Computed values

Mg solute at the Σ13(510)[001] symmetric tilt grain boundary of fcc Al, on Al sites, solute coverage 0.82 atoms/nm² by r2SCAN meta-GGA -> shortest Mg-Al distance 2.96 Å, expansion normal to the boundary, relative to the clean one 0.00 Å